r²SCAN predicts that C4NbTi3 in R-3m has a total magnetic moment per atom of 0.00 μ_B/atom.

HSE06 gives Al2MgN4Si in Pmn2_1 a total magnetic moment per atom of 0.00 μ_B/atom.

r²SCAN predicts that O6Ra3Tm2 in I4/mmm (remark: 4f moments left out) has a total magnetic moment per atom of 0.00 μ_B/atom.

r²SCAN+rVV10 gives ScSnTe3 in P2_1/m a total magnetic moment per atom of 0.00 μ_B/atom.

r²SCAN+rVV10 predicts that As24NiSb7Te48 in P1 has a total magnetic moment per atom of 0.00 μ_B/atom.

r²SCAN predicts that AsFeNTh in P4/nmm has a total magnetic moment per atom of 0.00 μ_B/atom.

r²SCAN predicts that MnIr3Al4 in Pmmm has a total magnetic moment per atom of 0.35 μ_B/atom.

r²SCAN+rVV10 gives BaCuSeF in P4/nmm a total magnetic moment per atom of 0.00 μ_B/atom.

PBEsol predicts that Nb4O32P8PdRb3 in P1 (remark: the magnetic order is undecided) has a total magnetic moment per atom of 0.02 μ_B/atom.

PBE0 predicts that Ba7EuO16 in Cm (remark: the magnetic order is undecided) has a total magnetic moment per atom of 0.29 μ_B/atom.

r²SCAN predicts that zircon-type LuO4P in I4_1/amd has a total magnetic moment per atom of 0.00 μ_B/atom.

r²SCAN predicts that In3La9O2 in P-3m1 has a total magnetic moment per atom of 0.00 μ_B/atom.

r²SCAN+U+rVV10 gives O4TiV2 in P-1 a total magnetic moment per atom of 0.00 μ_B/atom.

r²SCAN predicts that Al3AuTa2 in P6_3/mmc has a total magnetic moment per atom of 0.00 μ_B/atom.

r²SCAN+rVV10 gives Be7Cd24LiSe32 in P-43m a total magnetic moment per atom of 0.00 μ_B/atom.

HSEsol gives GaAl31Si16Te16 in P2 a total magnetic moment per atom of 0.00 μ_B/atom.

r²SCAN gives F6Ga2Mn in C2/c a total magnetic moment per atom of 0.00 μ_B/atom.

r²SCAN+rVV10 gives Zr3Zn3O in Fd-3m a total magnetic moment per atom of 0.05 μ_B/atom.

HSE06 predicts that LaO6RhTe in P-31c has a total magnetic moment per atom of 0.00 μ_B/atom.

r²SCAN predicts that N5Zr4 in I4/m has a total magnetic moment per atom of 0.00 μ_B/atom.

r²SCAN predicts that Ge4Ir3Ni in Pm has a total magnetic moment per atom of 0.00 μ_B/atom.

r²SCAN+U predicts that Cu3NaO2 in Ibam has a total magnetic moment per atom of 0.00 μ_B/atom.

r²SCAN gives B4MoTa2Ti3 in P2/m a total magnetic moment per atom of 0.00 μ_B/atom.

r²SCAN gives Ga32Al15O69(BO3) in P3 a total magnetic moment per atom of 0.00 μ_B/atom.

r²SCANh gives Ag7B8CuO32Zn16 in I-42m a total magnetic moment per atom of 0.00 μ_B/atom.

r²SCAN+rVV10 gives SeTeTi in P2_1/m a total magnetic moment per atom of 0.00 μ_B/atom.

r²SCAN gives La2P3Rh4 in I-4m2 a total magnetic moment per atom of 0.00 μ_B/atom.

r²SCAN+rVV10 predicts that Li3MgPd2 in Pmm2 has a total magnetic moment per atom of 0.00 μ_B/atom.

r²SCAN gives C8Nb6Zr3 in P-31m a total magnetic moment per atom of 0.00 μ_B/atom.

r²SCAN+rVV10 gives Ba3I2Si in Fddd a total magnetic moment per atom of 0.00 μ_B/atom.

r²SCAN gives CoSi2Zr2 in C2/m a total magnetic moment per atom of 0.00 μ_B/atom.

r²SCAN predicts that alpha-CaO8P2Zn2 has a total magnetic moment per atom of 0.00 μ_B/atom.